DFT results

trigonal Mo$_2$TiSiC$_4$ (P3m1), P3m1 order with 20% unlike pairs by optB86b-vdW -> electronic DOS in a window of about ±0.4 eV centered on the Fermi energy 0.288 states/eV per atom